Computed values

tetragonal Nb5Mn4Rh (P4/mmm) was studied in PET-OMat-S (machine-learned potential), where its elastic constant C44 equals 53.59 GPa, its Voigt-Reuss-Hill Poisson ratio ν_VRH equals 0.356, its isotropic aggregate VP equals 5.758 km s⁻¹, its aggregate shear-wave velocity VS equals 2.720 km s⁻¹ and its Debye temperature from elastic wave velocities equals 370.9 K.
orthorhombic MoPO4 (Cmcm) (at 15 gigapascals) was studied in PBEsol+DMFT (remark: not the ground state), where its largest long-lived d-shell local moment in the paramagnetic state equals 2.832 Bohr magnetons and its largest instantaneous d-shell moment m_inst equals 2.985 Bohr magnetons.
Within BEEF-vdW, orthorhombic GaSc2N3 (Cmcm) (-1.5% (100) biaxial strain) is found to have a calculated Eg (direct) of 1.350 eV.
BaGe3Te4 (Pm) (-0.75% biaxial strain in the (100) plane) was studied in r2SCAN meta-GGA, where its a-axis length equals 4.741 Å, its b lattice parameter equals 4.285 Å, its unit cell dimension c equals 12.85 Å, its volumetric mass density equals 5.529 g cm⁻³, its average nearest-neighbor distance equals 2.816 Å and its shortest bond length from Ba to its first coordination sphere equals 3.402 Å.
Within TPSS, rhombohedral Li2CaAg2P2 (R-3m) (-2.4% (10-10) biaxial strain) is found to have an electronic DOS in a window of about ±0.2 eV centered on the Fermi energy of 0.103 states/eV per atom.
Within HSE06 hybrid DFT, Ba2NiPtO6 (P3m1) is found to have a CBM effective mass of 2.20 m_e.
Within EAM (force field), tetragonal Ag3Ni (P4/mmm) is found to have a lowest Γ-point phonon frequency excluding acoustic modes (imaginary reported as negative) of 84.51 1/cm.
MoRuCo (Amm2) was studied in r2SCAN meta-GGA, where its a-axis length equals 4.225 Å, its b lattice parameter equals 2.670 Å, its unit cell dimension c equals 13.87 Å, its volumetric mass density equals 10.87 g cm⁻³, its average nearest-neighbor distance equals 2.567 Å and its shortest bond length from Mo to its first coordination sphere equals 2.554 Å.